Co4MnY (#216), neutral yttrium-on-manganese antisite defect, 24-atom cell | HISS | electronic DOS in a window of about ±0.4 eV centered on the Fermi energy 0.401 states/eV per atom | spin polarization around the Fermi energy -31.45 % | net spin magnetic moment per cell 35.62 μ_B | max. atomic spin moment ms 4.249 μ_B
LaMgZn (P-62m) | r²SCAN | cell volume per atom 25.3 Å³ per atom
C8Si7W (Pm), substitutional boron impurity at the carbon site (B_C) (site 2 of 8), sublattice concentration 1/16 | HSE (remark: doubtful: it includes the strain energy of another functional's geometry) | substitution energy 1.44 eV
Ca4MgTe5 (R-3m), (11-20) surface plane, 8.8 Å thick | DFT-LDA | electron affinity χ 3.08 eV
C4Hf5N (C2/m), substitutional titanium impurity at the hafnium site (Ti_Hf) (site 1 of 3), sublattice concentration 1/15 | SCAN+rVV10 | electronic DOS in a window of about ±0.4 eV centered on the Fermi energy 0.152 states/eV per atom
NaInP (C2/m), Ge substituting for P, 1 in 12 | HSE | substitution energy 1.37 eV
BaMnRuP2 (I-4m2) | GGA-PBEsol | electronic DOS in a window of about ±0.2 eV centered on the Fermi energy 0.650 states/eV per atom | spin polarization around the Fermi energy -52.44 % | max. atomic spin moment ms 1.659 μ_B
GeSbTe (Pnna), ultrathin sheet, 1L | TASK | ionisation energy 5.19 eV
Mg2PRu2 (C2/m), neutral oxygen interstitial (O_i), 30-atom supercell | r²SCAN | largest displacement magnitude among host-lattice atoms 0.203 Å
MgZnSSe (P63mc), neutral Mg vacancy, 32-atom cell, from the pure elements | optB88-vdW (remark: doubtful: it includes the strain energy of another functional's geometry) | formation energy E_f 5.48 eV
Pt3Cu2 (P-3m1) | vdW-DF-C09 | electronic DOS in a window of about ±0.4 eV centered on the Fermi energy 0.846 states/eV per atom
C4HfNb5 (C2/m) | GGA-PBEsol | minimum optical phonon frequency ω_min at the Γ point (imaginary modes negative) 137.2 cm^-1